rev-vdW-DF2 gives the reaction Ru(Me-amd)2(CO)2* → Ru(Me-amd)(CO)2* + Me-amd* on Ru(10-15) precovered with 23.6 B per nm² (1.69 nm² cell, Me-amd: N,N'-dimethylacetamidinate) (remark: this method missed its lab check on clean surfaces' barriers; the search may have missed a lower arrangement of the layer; the barrier may be too low, as DFT didn't follow the whole path; it binds differently on the clean surface; the clean surface's cell may differ in width) an energy of the transition state less that on the clean surface, both relative to the gas of 3.36 eV.
optB88-vdW//rev-vdW-DF2 gives the reaction MoHCp(CO)3* → MoH(cyclo[CCHCHCHCH])(CO)3* + H* on Mo(110) precovered with 11.4 H per nm² (A = 1.75 nm²) (remark: the same calculation in rev-vdW-DF2 missed its lab check on clean surfaces' barriers; the barrier may be far too high, as the path may not begin at the reactant's lowest pose; it binds differently on the clean surface) an energy of the transition state less that on the clean surface, both relative to the gas of 1.05 eV.